Simulation summary

crystal	case	method	result
Si(001) 2×1 surface without co-adsorbates	reaction SiCl3* → SiCl2* + Cl* (decomposition of an adsorbed fragment; the group's Cl moves to a surface Si atom that is two bonds from its site, and its Si atom bonds to a surface Si atom that is two bonds from its site) at the two atoms of one dimer (Si-SiCl3 and Si-Cl), 2.36 nm² cell	r²SCAN+rVV10	zero-point energy correction to the activation energy -0.02 eV
GaN(10-10), with one F on each top Ga and one H on each top N	etch step *GaF + *N + HF(g) + H2O(g) → *GaF-F + *N-H + H2O(g) (HF splitting its H-F bond over GaF and N, with H2O as the proton's relay), 0.99 nm² cell	r²SCAN+rVV10	zero-point correction to the activation barrier from the adsorbed state -0.07 eV; ZPE correction to the transition-state energy (vs. separated reactants) 0.11 eV; zero-point correction to the co-adsorption energy of both molecules before reaction 0.19 eV; change in zero-point energy from the separated reactants to the separated products 0.11 eV